First-principles data

The (Si_i + In_Si) complex in diamond cubic Si (charge 0, spin 1/2, about Cs symmetry, nucleus: Si with 3 Si at 2.34 to 2.35 Å and 1 In at 2.59 Å, 2.94 Å from the atom with the most spin) was studied in HSE06 (remark: probably depends on the cell's size), where its net spin on the atom (in its Voronoi cell) equals 0.035 electrons, its net s spin on the atom (in its PAW sphere) equals 0.004 electrons, its net p spin on the atom (in its PAW sphere) equals 0.007 electrons and its net d spin on the atom (in its PAW sphere) equals 0.002 electrons.